Computed values

scandium tantalate (I-4m2, tetragonal), -1.5% [001] uniaxial strain by DD-RSH-CAM -> theoretical min. direct gap 5.481 eV
MgTaRh2 (P4/mmm) by DFT-PBEsol -> DOS near E_F (about ±0.2 eV) 0.754 states/eV per atom, average Fermi velocity 3.920 10⁵ m/s, Voigt–Reuss–Hill shear modulus 57.93 GPa, VRH Young's modulus 152.0 GPa, elastic constant C11 194.5 GPa, elastic constant C12 97.62 GPa
CoHf2 (I4/mcm, tetragonal) by MACE-MPA-0 (machine-learned potential) -> bulk modulus 130 GPa
In5PSb4 (R3m) by MACE-MPA-0 (machine-learned potential) -> lowest zone-center optical phonon frequency (negative if imaginary) 25.57 1/cm